Calculated properties

Calculations on an isolated pair of neutral Te and W atoms (lowest electronic state found, classical scattering by the repulsive part of the potential, Te striking W at rest, by laboratory energy) with scalar-relativistic r2SCAN (remark: not checked against measurements) yield a nuclear stopping cross-section S$_{n}$(E) at E = 169 eV of 472 eV Å², a nuclear stopping cross-section S$_{n}$(E) at E = 508 eV of 911 eV Å², a nuclear stopping cross-section S$_{n}$(E) at E = 1694 eV of 1730 eV Å² and a nuclear stopping cross-section S$_{n}$(E) at E = 5082 eV of 2920 eV Å². Calculations on a two-atom system of uncharged Ti and Pb in free space (lowest electronic state found, classical scattering by the repulsive part of the potential, Ti striking Pb at rest, by laboratory energy) with scalar-relativistic r2SCAN (remark: not checked against measurements) yield a nuclear stopping cross-section S$_{n}$(E) at E = 123 eV of 186 eV Å², a nuclear stopping cross-section S$_{n}$(E) at E = 369 eV of 341 eV Å², a nuclear stopping cross-section S$_{n}$(E) at E = 1231 eV of 613 eV Å² and a nuclear stopping cross-section S$_{n}$(E) at E = 3693 eV of 979 eV Å². With scalar-relativistic r2SCAN, we obtain for a two-atom system of uncharged Na and Cu in free space (lowest electronic state found, classical scattering by the repulsive part of the potential, Na striking Cu at rest, by laboratory energy) (remark: not checked against measurements) a nuclear stopping cross-section S$_{n}$(E) at E = 136 eV of 144 eV Å², a nuclear stopping cross-section S$_{n}$(E) at E = 409 eV of 254 eV Å², a nuclear stopping cross-section S$_{n}$(E) at E = 1362 eV of 399 eV Å² and a nuclear stopping cross-section S$_{n}$(E) at E = 4085 eV of 550 eV Å². Calculations on a two-atom system of uncharged K and Ag in free space (lowest electronic state found, classical scattering by the repulsive part of the potential, Ag striking K at rest, by laboratory energy) with scalar-relativistic r2SCAN (remark: not checked against measurements) yield a nuclear stopping cross-section S$_{n}$(E) at E = 376 eV of 598 eV Å², a nuclear stopping cross-section S$_{n}$(E) at E = 1128 eV of 1090 eV Å², a nuclear stopping cross-section S$_{n}$(E) at E = 3759 eV of 1980 eV Å² and a nuclear stopping cross-section S$_{n}$(E) at E = 11277 eV of 2930 eV Å². Calculations on an isolated pair of neutral B and Tc atoms (lowest electronic state found, classical scattering by the repulsive part of the potential, Tc striking B at rest, by laboratory energy) with scalar-relativistic r2SCAN (remark: not checked against measurements) yield a nuclear stopping cross-section S$_{n}$(E) at E = 1006 eV of 415 eV Å², a nuclear stopping cross-section S$_{n}$(E) at E = 3017 eV of 720 eV Å², a nuclear stopping cross-section S$_{n}$(E) at E = 10057 eV of 1100 eV Å² and a nuclear stopping cross-section S$_{n}$(E) at E = 30171 eV of 1420 eV Å². Calculations on an isolated pair of neutral Cl and Ta atoms (lowest electronic state found, classical scattering by the repulsive part of the potential, Cl striking Ta at rest, by laboratory energy) with scalar-relativistic r2SCAN (remark: not checked against measurements) yield a nuclear stopping cross-section S$_{n}$(E) at E = 120 eV of 135 eV Å², a nuclear stopping cross-section S$_{n}$(E) at E = 359 eV of 251 eV Å², a nuclear stopping cross-section S$_{n}$(E) at E = 1196 eV of 443 eV Å² and a nuclear stopping cross-section S$_{n}$(E) at E = 3588 eV of 686 eV Å². Calculations on an isolated pair of neutral Cr and Co atoms (lowest electronic state found, classical scattering by the repulsive part of the potential, Co striking Cr at rest, by laboratory energy) with scalar-relativistic r2SCAN (remark: not checked against measurements) yield a nuclear stopping cross-section S$_{n}$(E) at E = 213 eV of 308 eV Å², a nuclear stopping cross-section S$_{n}$(E) at E = 640 eV of 584 eV Å², a nuclear stopping cross-section S$_{n}$(E) at E = 2133 eV of 1070 eV Å² and a nuclear stopping cross-section S$_{n}$(E) at E = 6400 eV of 1690 eV Å². With scalar-relativistic r2SCAN, we obtain for a two-atom system of uncharged P and Br in free space (lowest electronic state found, classical scattering by the repulsive part of the potential, P striking Br at rest, by laboratory energy) (remark: not checked against measurements) a nuclear stopping cross-section S$_{n}$(E) at E = 139 eV of 210 eV Å², a nuclear stopping cross-section S$_{n}$(E) at E = 416 eV of 359 eV Å², a nuclear stopping cross-section S$_{n}$(E) at E = 1388 eV of 586 eV Å² and a nuclear stopping cross-section S$_{n}$(E) at E = 4163 eV of 822 eV Å². Calculations on a two-atom system of uncharged Ni and Mo in free space (lowest electronic state found, classical scattering by the repulsive part of the potential, Ni striking Mo at rest, by laboratory energy) with scalar-relativistic r2SCAN (remark: not checked against measurements) yield a nuclear stopping cross-section S$_{n}$(E) at E = 161 eV of 281 eV Å², a nuclear stopping cross-section S$_{n}$(E) at E = 484 eV of 543 eV Å², a nuclear stopping cross-section S$_{n}$(E) at E = 1612 eV of 1040 eV Å² and a nuclear stopping cross-section S$_{n}$(E) at E = 4835 eV of 1680 eV Å². With scalar-relativistic r2SCAN, we obtain for a two-atom system of uncharged Li and Ga in free space (lowest electronic state found, classical scattering by the repulsive part of the potential, Li striking Ga at rest, by laboratory energy) (remark: not checked against measurements) a nuclear stopping cross-section S$_{n}$(E) at E = 110 eV of 29.4 eV Å², a nuclear stopping cross-section S$_{n}$(E) at E = 330 eV of 44.6 eV Å², a nuclear stopping cross-section S$_{n}$(E) at E = 1100 eV of 58.7 eV Å² and a nuclear stopping cross-section S$_{n}$(E) at E = 3299 eV of 67.5 eV Å². Calculations on a two-atom system of uncharged Pd and Sb in free space (lowest electronic state found, classical scattering by the repulsive part of the potential, Sb striking Pd at rest, by laboratory energy) with scalar-relativistic r2SCAN (remark: not checked against measurements) yield a nuclear stopping cross-section S$_{n}$(E) at E = 214 eV of 567 eV Å², a nuclear stopping cross-section S$_{n}$(E) at E = 643 eV of 1120 eV Å², a nuclear stopping cross-section S$_{n}$(E) at E = 2144 eV of 2090 eV Å² and a nuclear stopping cross-section S$_{n}$(E) at E = 6432 eV of 3430 eV Å². With scalar-relativistic r2SCAN, we obtain for a two-atom system of uncharged K and Fe in free space (lowest electronic state found, classical scattering by the repulsive part of the potential, Fe striking K at rest, by laboratory energy) (remark: not checked against measurements) a nuclear stopping cross-section S$_{n}$(E) at E = 243 eV of 360 eV Å², a nuclear stopping cross-section S$_{n}$(E) at E = 728 eV of 637 eV Å², a nuclear stopping cross-section S$_{n}$(E) at E = 2428 eV of 1140 eV Å² and a nuclear stopping cross-section S$_{n}$(E) at E = 7285 eV of 1630 eV Å². With scalar-relativistic r2SCAN, we obtain for an isolated pair of neutral Rb and Pt atoms (lowest electronic state found, classical scattering by the repulsive part of the potential, Rb striking Pt at rest, by laboratory energy) (remark: not checked against measurements) a nuclear stopping cross-section S$_{n}$(E) at E = 144 eV of 304 eV Å², a nuclear stopping cross-section S$_{n}$(E) at E = 431 eV of 603 eV Å², a nuclear stopping cross-section S$_{n}$(E) at E = 1438 eV of 1160 eV Å² and a nuclear stopping cross-section S$_{n}$(E) at E = 4314 eV of 1920 eV Å². Calculations on a two-atom system of uncharged Ru and Cd in free space (lowest electronic state found, classical scattering by the repulsive part of the potential, Ru striking Cd at rest, by laboratory energy) with scalar-relativistic r2SCAN (remark: not checked against measurements) yield a nuclear stopping cross-section S$_{n}$(E) at E = 190 eV of 484 eV Å², a nuclear stopping cross-section S$_{n}$(E) at E = 570 eV of 921 eV Å², a nuclear stopping cross-section S$_{n}$(E) at E = 1899 eV of 1750 eV Å² and a nuclear stopping cross-section S$_{n}$(E) at E = 5697 eV of 2890 eV Å². With scalar-relativistic r2SCAN, we obtain for a two-atom system of uncharged Ga and As in free space (lowest electronic state found, classical scattering by the repulsive part of the potential, As striking Ga at rest, by laboratory energy) (remark: not checked against measurements) a nuclear stopping cross-section S$_{n}$(E) at E = 207 eV of 381 eV Å², a nuclear stopping cross-section S$_{n}$(E) at E = 622 eV of 727 eV Å², a nuclear stopping cross-section S$_{n}$(E) at E = 2075 eV of 1370 eV Å² and a nuclear stopping cross-section S$_{n}$(E) at E = 6224 eV of 2110 eV Å². With scalar-relativistic r2SCAN, we obtain for a two-atom system of uncharged Rb and Tc in free space (lowest electronic state found, classical scattering by the repulsive part of the potential, Tc striking Rb at rest, by laboratory energy) (remark: not checked against measurements) a nuclear stopping cross-section S$_{n}$(E) at E = 215 eV of 509 eV Å², a nuclear stopping cross-section S$_{n}$(E) at E = 644 eV of 974 eV Å², a nuclear stopping cross-section S$_{n}$(E) at E = 2146 eV of 1770 eV Å² and a nuclear stopping cross-section S$_{n}$(E) at E = 6437 eV of 2760 eV Å². With scalar-relativistic r2SCAN, we obtain for a two-atom system of uncharged Ru and Pd in free space (lowest electronic state found, classical scattering by the repulsive part of the potential, Pd striking Ru at rest, by laboratory energy) (remark: not checked against measurements) a nuclear stopping cross-section S$_{n}$(E) at E = 205 eV of 476 eV Å², a nuclear stopping cross-section S$_{n}$(E) at E = 616 eV of 942 eV Å², a nuclear stopping cross-section S$_{n}$(E) at E = 2053 eV of 1850 eV Å² and a nuclear stopping cross-section S$_{n}$(E) at E = 6159 eV of 3060 eV Å². Calculations on a two-atom system of uncharged Ti and Ba in free space (lowest electronic state found, classical scattering by the repulsive part of the potential, Ti striking Ba at rest, by laboratory energy) with scalar-relativistic r2SCAN (remark: not checked against measurements) yield a nuclear stopping cross-section S$_{n}$(E) at E = 135 eV of 244 eV Å², a nuclear stopping cross-section S$_{n}$(E) at E = 405 eV of 447 eV Å², a nuclear stopping cross-section S$_{n}$(E) at E = 1349 eV of 766 eV Å² and a nuclear stopping cross-section S$_{n}$(E) at E = 4046 eV of 1190 eV Å². With scalar-relativistic r2SCAN, we obtain for a two-atom system of uncharged Sc and Hf in free space (lowest electronic state found, classical scattering by the repulsive part of the potential, Hf striking Sc at rest, by laboratory energy) (remark: not checked against measurements) a nuclear stopping cross-section S$_{n}$(E) at E = 497 eV of 657 eV Å², a nuclear stopping cross-section S$_{n}$(E) at E = 1491 eV of 1240 eV Å², a nuclear stopping cross-section S$_{n}$(E) at E = 4970 eV of 2300 eV Å² and a nuclear stopping cross-section S$_{n}$(E) at E = 14911 eV of 3650 eV Å². Calculations on a two-atom system of uncharged La and Au in free space (lowest electronic state found, classical scattering by the repulsive part of the potential, La striking Au at rest, by laboratory energy) with scalar-relativistic r2SCAN (remark: not checked against measurements) yield a nuclear stopping cross-section S$_{n}$(E) at E = 171 eV of 468 eV Å², a nuclear stopping cross-section S$_{n}$(E) at E = 512 eV of 948 eV Å², a nuclear stopping cross-section S$_{n}$(E) at E = 1705 eV of 1890 eV Å² and a nuclear stopping cross-section S$_{n}$(E) at E = 5116 eV of 3200 eV Å². With scalar-relativistic r2SCAN, we obtain for a two-atom system of uncharged Ge and As in free space (lowest electronic state found, classical scattering by the repulsive part of the potential, Ge striking As at rest, by laboratory energy) (remark: not checked against measurements) a nuclear stopping cross-section S$_{n}$(E) at E = 197 eV of 373 eV Å², a nuclear stopping cross-section S$_{n}$(E) at E = 591 eV of 704 eV Å², a nuclear stopping cross-section S$_{n}$(E) at E = 1969 eV of 1330 eV Å² and a nuclear stopping cross-section S$_{n}$(E) at E = 5908 eV of 2050 eV Å². With scalar-relativistic r2SCAN, we obtain for an isolated pair of neutral P and Co atoms (lowest electronic state found, classical scattering by the repulsive part of the potential, Co striking P at rest, by laboratory energy) (remark: not checked against measurements) a nuclear stopping cross-section S$_{n}$(E) at E = 290 eV of 370 eV Å², a nuclear stopping cross-section S$_{n}$(E) at E = 871 eV of 686 eV Å², a nuclear stopping cross-section S$_{n}$(E) at E = 2903 eV of 1160 eV Å² and a nuclear stopping cross-section S$_{n}$(E) at E = 8708 eV of 1610 eV Å². With scalar-relativistic r2SCAN, we obtain for a two-atom system of uncharged He and Fe in free space (lowest electronic state found, classical scattering by the repulsive part of the potential, He striking Fe at rest, by laboratory energy) (remark: not checked against measurements) a nuclear stopping cross-section S$_{n}$(E) at E = 107 eV of 15.3 eV Å², a nuclear stopping cross-section S$_{n}$(E) at E = 322 eV of 22.2 eV Å², a nuclear stopping cross-section S$_{n}$(E) at E = 1072 eV of 29.5 eV Å² and a nuclear stopping cross-section S$_{n}$(E) at E = 3215 eV of 30.5 eV Å². Calculations on a two-atom system of uncharged Mg and Pb in free space (lowest electronic state found, classical scattering by the repulsive part of the potential, Pb striking Mg at rest, by laboratory energy) with scalar-relativistic r2SCAN (remark: not checked against measurements) yield a nuclear stopping cross-section S$_{n}$(E) at E = 952 eV of 739 eV Å², a nuclear stopping cross-section S$_{n}$(E) at E = 2857 eV of 1350 eV Å², a nuclear stopping cross-section S$_{n}$(E) at E = 9525 eV of 2290 eV Å² and a nuclear stopping cross-section S$_{n}$(E) at E = 28575 eV of 3420 eV Å². Calculations on a two-atom system of uncharged Li and Ge in free space (lowest electronic state found, classical scattering by the repulsive part of the potential, Ge striking Li at rest, by laboratory energy) with scalar-relativistic r2SCAN (remark: not checked against measurements) yield a nuclear stopping cross-section S$_{n}$(E) at E = 1147 eV of 305 eV Å², a nuclear stopping cross-section S$_{n}$(E) at E = 3440 eV of 466 eV Å², a nuclear stopping cross-section S$_{n}$(E) at E = 11465 eV of 611 eV Å² and a nuclear stopping cross-section S$_{n}$(E) at E = 34396 eV of 697 eV Å². Calculations on an isolated pair of neutral Ca and As atoms (lowest electronic state found, classical scattering by the repulsive part of the potential, As striking Ca at rest, by laboratory energy) with scalar-relativistic r2SCAN (remark: not checked against measurements) yield a nuclear stopping cross-section S$_{n}$(E) at E = 287 eV of 509 eV Å², a nuclear stopping cross-section S$_{n}$(E) at E = 861 eV of 899 eV Å², a nuclear stopping cross-section S$_{n}$(E) at E = 2869 eV of 1460 eV Å² and a nuclear stopping cross-section S$_{n}$(E) at E = 8608 eV of 2180 eV Å². With scalar-relativistic r2SCAN, we obtain for an isolated pair of neutral Cl and Kr atoms (lowest electronic state found, classical scattering by the repulsive part of the potential, Kr striking Cl at rest, by laboratory energy) (remark: not checked against measurements) a nuclear stopping cross-section S$_{n}$(E) at E = 336 eV of 576 eV Å², a nuclear stopping cross-section S$_{n}$(E) at E = 1009 eV of 1010 eV Å², a nuclear stopping cross-section S$_{n}$(E) at E = 3364 eV of 1600 eV Å² and a nuclear stopping cross-section S$_{n}$(E) at E = 10092 eV of 2290 eV Å². Calculations on an isolated pair of neutral Ca and Pt atoms (lowest electronic state found, classical scattering by the repulsive part of the potential, Pt striking Ca at rest, by laboratory energy) with scalar-relativistic r2SCAN (remark: not checked against measurements) yield a nuclear stopping cross-section S$_{n}$(E) at E = 587 eV of 693 eV Å², a nuclear stopping cross-section S$_{n}$(E) at E = 1760 eV of 1340 eV Å², a nuclear stopping cross-section S$_{n}$(E) at E = 5868 eV of 2520 eV Å² and a nuclear stopping cross-section S$_{n}$(E) at E = 17603 eV of 3990 eV Å². With scalar-relativistic r2SCAN, we obtain for a two-atom system of uncharged F and Ba in free space (lowest electronic state found, classical scattering by the repulsive part of the potential, Ba striking F at rest, by laboratory energy) (remark: not checked against measurements) a nuclear stopping cross-section S$_{n}$(E) at E = 823 eV of 564 eV Å², a nuclear stopping cross-section S$_{n}$(E) at E = 2469 eV of 1060 eV Å², a nuclear stopping cross-section S$_{n}$(E) at E = 8228 eV of 1760 eV Å² and a nuclear stopping cross-section S$_{n}$(E) at E = 24685 eV of 2450 eV Å². With scalar-relativistic r2SCAN, we obtain for a two-atom system of uncharged Re and Au in free space (lowest electronic state found, classical scattering by the repulsive part of the potential, Au striking Re at rest, by laboratory energy) (remark: not checked against measurements) a nuclear stopping cross-section S$_{n}$(E) at E = 206 eV of 568 eV Å², a nuclear stopping cross-section S$_{n}$(E) at E = 617 eV of 1140 eV Å², a nuclear stopping cross-section S$_{n}$(E) at E = 2058 eV of 2300 eV Å² and a nuclear stopping cross-section S$_{n}$(E) at E = 6173 eV of 4070 eV Å². Calculations on a two-atom system of uncharged Ar and Os in free space (lowest electronic state found, classical scattering by the repulsive part of the potential, Ar striking Os at rest, by laboratory energy) with scalar-relativistic r2SCAN (remark: not checked against measurements) yield a nuclear stopping cross-section S$_{n}$(E) at E = 121 eV of 145 eV Å², a nuclear stopping cross-section S$_{n}$(E) at E = 363 eV of 273 eV Å², a nuclear stopping cross-section S$_{n}$(E) at E = 1210 eV of 497 eV Å² and a nuclear stopping cross-section S$_{n}$(E) at E = 3630 eV of 771 eV Å². Calculations on a two-atom system of uncharged Cr and Pt in free space (lowest electronic state found, classical scattering by the repulsive part of the potential, Pt striking Cr at rest, by laboratory energy) with scalar-relativistic r2SCAN (remark: not checked against measurements) yield a nuclear stopping cross-section S$_{n}$(E) at E = 475 eV of 653 eV Å², a nuclear stopping cross-section S$_{n}$(E) at E = 1426 eV of 1280 eV Å², a nuclear stopping cross-section S$_{n}$(E) at E = 4752 eV of 2470 eV Å² and a nuclear stopping cross-section S$_{n}$(E) at E = 14256 eV of 4080 eV Å².